- Ga$_{3}$B$_{4}$As$_{7}$ (Cm), neutral Ga monovacancy (site 1 of 3), 42-atom cell, chemical potentials of the pure elements: SevenNet-l3i5 (machine-learned potential) E$_{form}$ 0.65 eV
- GeSi$_{3}$C$_{3}$Sn (P3m1), neutral C monovacancy (site 2 of 3), 32-atom cell, chemical potentials of the pure elements: GGA-PBEsol (remark: doubtful) E$_{form}$ -1.14 eV
- Cd2Zn3S5 (Cm), neutral Cd interstitial, 30-atom cell, from the pure elements: DFT-LDA (remark: doubtful: it includes the strain energy of another functional's geometry) E$_{form}$ 2.64 eV
- BiInSb$_{2}$Te$_{6}$ (Imm2), neutral Te monovacancy (site 5 of 6), 30-atom cell, chemical potentials of the pure elements: GGA-PBE E$_{form}$ 1.21 eV
- lacunar spinel GaNb$_{4}$Se$_{8}$, neutral interstitial Ga, 26-atom cell, chemical potentials of the pure elements: GGA-PBE E$_{form}$ 1.49 eV
- ordered Sn$_{0.25}$Ge$_{0.375}$Si$_{0.375}$ (Pm), neutral Ge monovacancy (next to 2 Ge and 2 Si), 32-atom cell, chemical potentials of the pure elements: WC (remark: doubtful: it includes the strain energy of another functional's geometry) E$_{form}$ 0.95 eV
- TiO$_{2}$-II, neutral O monovacancy, 24-atom cell, O-rich growth conditions: GGA-PBEsol E$_{form}$ 5.50 eV
- NbW2MoS8 (P-6m2), neutral S-on-W antisite, 36-atom cell, from the pure elements: r2SCAN+rVV10 E$_{form}$ 6.41 eV
- Ga$_{2}$NP (P3m1), neutral P monovacancy (site 1 of 3), 36-atom cell, chemical potentials of the pure elements: GGA-PBE E$_{form}$ 1.59 eV
- Zr$_{3}$Si$_{3}$N$_{8}$ (R3), neutral interstitial N, 28-atom cell, chemical potentials of the pure elements: GGA-PBEsol (remark: doubtful) E$_{form}$ 2.58 eV
- ordered Si$_{2.5}$Ge$_{0.5}$N$_{4}$ (Pm), neutral N monovacancy (site 6 of 8), 28-atom cell, chemical potentials of the pure elements: GGA-PBE (remark: doubtful) E$_{form}$ 5.14 eV
- Ga$_{2}$AlSb$_{3}$ (P3m1), neutral interstitial Al, 24-atom cell, chemical potentials of the pure elements: GGA-PBE (remark: doubtful) E$_{form}$ 1.37 eV